Simulation summary

LiInSeS (I2₁2₁2₁); DFT-r2SCAN; Li–S nearest-neighbor distance: 2.45 Å; In–S nearest-neighbor distance: 2.49 Å; Li–Se nearest-neighbor distance: 2.55 Å
Na₃Pu₂Cl₈ (C2/m); r2SCAN+rVV10; b-axis hole effective mass: 5.6 m_0; hole effective mass along a direction 24° from [101]: 35 m_0
SrY₂Se₃ (P-3m1); r2SCAN+rVV10; T_vis of a 10 nm film: 81 %; width of the hyperbolic region: 0.55 eV; ⟨ε_2^inter⟩ (800–2500 nm): 13
Ca₆Mg₂P (Fm-3m); DFT-r2SCAN; average QTAIM charge of Ca: 1.19 e; average QTAIM charge of Mg: -2.00 e; average QTAIM charge of P: -2.25 e
USnN (P4/nmm); DFT-r2SCAN; magnetic moment at the U site: 1.54 μB; magnetic moment at the Sn site: -0.04 μB; magnetic moment at the N site: -0.12 μB
Sr₃TbRhO₆ (R-3c); DFT-HSE06 (remark: 4f levels left out); calculated E_g: 4.04 eV
C15H11BrO2S (P-1); DFT-HSE06; calculated smallest valence-to-conduction band separation at the same k-point: 3.58 eV; calculated SOC-corrected band gap: 3.55 eV
MgCr₂Se₄ (Fd-3m); DFT-r2SCAN; K_0: 72 GPa
Sr₃Zn₄Ge₂ (C2/m); DFT-r2SCAN; density of states at the Fermi energy: 0.43 per eV per atom
Ba₆PdPt₂Au (R3); DFT-r2SCAN (remark: metallic, and in good metals electrons carry most of the heat); K/μ: 2.46; longitudinal elastic wave velocity (v_l): 2.51 km s⁻¹; transverse sound velocity: 1.29 km s⁻¹; mean sound velocity v_m: 1.44 km s⁻¹; Debye characteristic temperature: 125 K; minimal lattice thermal conductivity (k_min): 0.24 W m⁻¹ K⁻¹
RbMg4AsP2 (P4/mmm); r2SCAN+rVV10; CBM effective mass: 0.39 m_0
Ba₂Pd₃AgIn₄ (P-4m2); DFT-r2SCAN; interband ε_2 at 0.5 eV: 68; interband ε_2 at 0.75 eV: 39; interband ε_2 at 1 eV: 30; interband ε_2 at 1.25 eV: 31; interband ε_2 at 1.5 eV: 22; interband ε_2 at 2 eV: 12